First-principles data

crystal	case	method	remark	shortest bond length between an Si atom of the adsorbate and an Ni atom of the surface [Å]
SiH<sub>3</sub>(NiPr<sub>2</sub>)/NiSi(010), clean surface, Pnma setting (b shortest)	coverage 0.89 per nm², intact	rev-vdW-DF2	may include a relaxation of the slab itself; the thin slab distorts; the surface is metastable, as it has a lower form	2.22